Simulation summary

Q: What does r2SCAN+rVV10 on r2SCAN geometries give for (0001) cleavage through a layer of substitutional Sn on Ru sites in ruthenium metal in No. 194 (1 Sn per 4 primitive in-plane unit cells (planar density 3.95 × 10¹⁴ cm⁻²), electrically neutral cell, fracture plane between layers initially 2.13 Å apart) (remark: not checked against measurements; r2SCAN probably overstates the clean faces' magnetism)?
A: The change in unrelaxed cleavage energy per Sn atom with respect to the pristine crystal is -2.01 eV, the maximum traction under rigid separation (estimated at the r2SCAN peak-traction opening) is 35.3 GPa and the estimated change in peak cohesive stress (σ$_{max}$ − σ$_{max}$,pure)/σ$_{max}$,pure at the r2SCAN peak-traction opening is -16.0 %.

Q: What does r²SCAN give for (111) cleavage through a layer of substitutional Sn on Cu sites in copper in No. 225 (1 Sn per 9 primitive in-plane unit cells (planar density 2.01 × 10¹⁴ cm⁻²), electrically neutral cell, fracture plane between layers initially 2.06 Å apart) (remark: not checked against measurements)?
A: The change in unrelaxed cleavage energy per Sn atom with respect to the pristine crystal is -1.12 eV, the σ$_{max}$ of the rigid traction–separation curve is 20.0 GPa and the change in peak cohesive stress (σ$_{max}$ − σ$_{max}$,pure)/σ$_{max}$,pure is -9.9 %.